Simulation summary

Task: estimate the DFT-r2SCAN result for YPr15I16O80 [C2] (remark: 4f moments left out).
Answer: net magnetization 0.00 μ_B/atom

Task: estimate the r2SCAN+U result for MnSiO3 [C2/c].
Answer: net magnetization 0.00 μ_B/atom

Task: estimate the r2SCAN+rVV10 result for GaCaP [Pnma].
Answer: net magnetization 0.00 μ_B/atom

Task: estimate the DFT-r2SCAN result for Sc4Ba3O9 [R-3m].
Answer: net magnetization 0.00 μ_B/atom